Computed values

Compound, Space group, Theory, Result
AgCuZnSiTe2Se2, P1, HISS, cell volume per atom 25 A^3/atom
BaCu2O4, I41/a, DFT-r2SCAN, computed lowest direct band-gap energy E_dir 1.037 eV